| Formula | Symmetry | Functional | Result |
|---|---|---|---|
| Ca-Hg-Tl compound Ca3HgTl | Pmc2_1 | DFT-r2SCAN | density 5.63 g/cm³; energy above competing phases 27 meV/atom; cohesive energy 2.24 eV/atom; states at Fermi level 0.61 per eV per atom |
| strontium iridium antimonide SrIr2Sb2 | I4/mmm | DFT-r2SCAN | density 10.08 g/cm³; cohesive energy 4.72 eV/atom; states at Fermi level 0.40 per eV per atom |